Formula & Space group & Case & Theory & Remark & Result \\
\hline
w-AlN & - & $\mathrm{H_{i}}$–$\mathrm{Hf_{Al}}$, ground-state structure at each charge state q & r2SCAN & not checked against measurements & lowest eigenvalue of the elastic dipole tensor in charge state 0 (positive for lattice expansion) 13.1 eV; intermediate eigenvalue of the elastic dipole tensor in charge state 0 (positive for lattice expansion) 13.4 eV; highest principal component of the elastic dipole tensor, P$_{max}$ (charge state 0, positive for expansion of the host) 16.5 eV \\
β-Si$_{3}$N$_{4}$ & - & $\mathrm{P_{Si}}$–$\mathrm{Hf_{Si}}$, ground-state structure at each charge state q & HSE06 & not checked against measurements & P$_{min}$ (q = -1, E$_{F}$ at VBM), lowest principal value of the elastic dipole tensor P$_{ij}$ (P > 0 for expansion) 3.9 eV; elastic dipole P$_{mid}$ (intermediate eigenvalue, positive for outward expansion of the crystal), charge -1, E$_{F}$ = VBM 17.4 eV; P$_{max}$(q = -1, E$_{F}$ = E$_{VBM}$), largest eigenvalue of the elastic dipole tensor (positive = expansion) 39.3 eV \\
fluorite CaF$_{2}$ & - & $\mathrm{H_{i}}$–$\mathrm{Na_{Ca}}$, ground-state structure at each charge state q & DD-r²SCAN & not checked against measurements & lowest eigenvalue of the elastic dipole tensor in charge state 0 (positive for lattice expansion) -0.3 eV; intermediate eigenvalue of the elastic dipole tensor in charge state 0 (positive for lattice expansion) 1.3 eV; highest principal component of the elastic dipole tensor, P$_{max}$ (charge state 0, positive for expansion of the host) 5.3 eV \\
zinc-blende GaAs & F-43m & $\mathrm{S_{As}}$–$\mathrm{Cu_{Ga}}$, ground-state structure at each charge state q & HSE06 & - & P$_{min}$ (q = -1, E$_{F}$ at VBM), lowest principal value of the elastic dipole tensor P$_{ij}$ (P > 0 for expansion) -4.6 eV; elastic dipole P$_{mid}$ (intermediate eigenvalue, positive for outward expansion of the crystal), charge -1, E$_{F}$ = VBM -4.3 eV; P$_{max}$(q = -1, E$_{F}$ = E$_{VBM}$), largest eigenvalue of the elastic dipole tensor (positive = expansion) -4.3 eV \\
monoclinic Ga$_{2}$O$_{3}$ & - & $\mathrm{Ge_{Ga}}$–$\mathrm{Ca_{Ga}}$, ground-state structure at each charge state q & HSEsol & the supercell may bias an open shell's anisotropy; not checked against measurements & P$_{min}$ (q = +1, E$_{F}$ at VBM), lowest principal value of the elastic dipole tensor P$_{ij}$ (P > 0 for expansion) 6.5 eV; elastic dipole P$_{mid}$ (intermediate eigenvalue, positive for outward expansion of the crystal), charge +1, E$_{F}$ = VBM 12.1 eV; P$_{max}$(q = +1, E$_{F}$ = E$_{VBM}$), largest eigenvalue of the elastic dipole tensor (positive = expansion) 15.4 eV \\
hexagonal La2O3 & P-3m1 & Hf on La's site next to N on O's site, in its lowest form at each charge & r2SCAN & the supercell may bias an open shell's anisotropy; not checked against measurements & P$_{min}$ (q = +3, E$_{F}$ at VBM), lowest principal value of the elastic dipole tensor P$_{ij}$ (P > 0 for expansion) -1.2 eV; elastic dipole P$_{mid}$ (intermediate eigenvalue, positive for outward expansion of the crystal), charge +3, E$_{F}$ = VBM 0.4 eV; P$_{max}$(q = +3, E$_{F}$ = E$_{VBM}$), largest eigenvalue of the elastic dipole tensor (positive = expansion) 4.9 eV \\
cubic Y$_{2}$O$_{3}$ & Ia-3 & $\mathrm{Ti_{Y}}$, ground-state structure at each charge state q & DD-r²SCAN & not checked against measurements & P$_{min}$ (q = +1, E$_{F}$ at VBM), lowest principal value of the elastic dipole tensor P$_{ij}$ (P > 0 for expansion) -16.4 eV; elastic dipole P$_{mid}$ (intermediate eigenvalue, positive for outward expansion of the crystal), charge +1, E$_{F}$ = VBM -16.4 eV; P$_{max}$(q = +1, E$_{F}$ = E$_{VBM}$), largest eigenvalue of the elastic dipole tensor (positive = expansion) -12.5 eV \\
low quartz (SiO$_{2}$) & - & $\mathrm{As_{Si}}$–$\mathrm{Al_{Si}}$, ground-state structure at each charge state q & HSE06 & not checked against measurements & lowest eigenvalue of the elastic dipole tensor in charge state 0 (positive for lattice expansion) -1.5 eV; intermediate eigenvalue of the elastic dipole tensor in charge state 0 (positive for lattice expansion) 0.7 eV; highest principal component of the elastic dipole tensor, P$_{max}$ (charge state 0, positive for expansion of the host) 2.7 eV \\
cubic Sc$_{2}$O$_{3}$ & - & $\mathrm{V_{Sc}}$–$\mathrm{Sn_{Sc}}$, at the energy minimum of the migration path & PBEsol & a rival form or path lies close; not checked against measurements & P$_{min}$ (q = -2, E$_{F}$ at VBM), lowest principal value of the elastic dipole tensor P$_{ij}$ (P > 0 for expansion) 6.7 eV; elastic dipole P$_{mid}$ (intermediate eigenvalue, positive for outward expansion of the crystal), charge -2, E$_{F}$ = VBM 7.0 eV; P$_{max}$(q = -2, E$_{F}$ = E$_{VBM}$), largest eigenvalue of the elastic dipole tensor (positive = expansion) 14.6 eV \\
α-Al2O3 & R-3c & La on Al's site, in its lowest form at each charge & HSEsol & not checked against measurements & lowest eigenvalue of the elastic dipole tensor in charge state 0 (positive for lattice expansion) 17.7 eV; intermediate eigenvalue of the elastic dipole tensor in charge state 0 (positive for lattice expansion) 35.0 eV; highest principal component of the elastic dipole tensor, P$_{max}$ (charge state 0, positive for expansion of the host) 35.0 eV \\
4H-SiC & - & defect pair of substitutional vanadium on the silicon site and substitutional magnesium on the silicon site, ground-state structure at each charge state q & HSE06 & not checked against measurements & lowest eigenvalue of the elastic dipole tensor in charge state 0 (positive for lattice expansion) 9.2 eV; intermediate eigenvalue of the elastic dipole tensor in charge state 0 (positive for lattice expansion) 13.1 eV; highest principal component of the elastic dipole tensor, P$_{max}$ (charge state 0, positive for expansion of the host) 18.3 eV \\
zinc-blende BN & - & $\mathrm{Mg_{B}}$–$\mathrm{Mg_{B}}$, ground-state structure at each charge state q & HSE06 & the pair may not be bound; not checked against measurements & P$_{min}$ (q = -2, E$_{F}$ at VBM), lowest principal value of the elastic dipole tensor P$_{ij}$ (P > 0 for expansion) 44.9 eV; elastic dipole P$_{mid}$ (intermediate eigenvalue, positive for outward expansion of the crystal), charge -2, E$_{F}$ = VBM 55.5 eV; P$_{max}$(q = -2, E$_{F}$ = E$_{VBM}$), largest eigenvalue of the elastic dipole tensor (positive = expansion) 57.1 eV \\